DFT results

Compound; Symmetry; Theory; EFG tensor eigenvalue V_zz for Hf [×10²¹ V/m²]; Hafnium electric field gradient (EFG) asymmetry parameter; Magnitude of e²qQ/h at the Hf site [MHz]; Highest nuclear quadrupole resonance frequency of hafnium [MHz]; EFG tensor eigenvalue V_zz for I [×10²¹ V/m²]; Iodine electric field gradient (EFG) asymmetry parameter
HfSe₂IBr; P1̄; r²SCAN+rVV10; -4.62; 0.46; 377; 79.0; -30.0; 0.65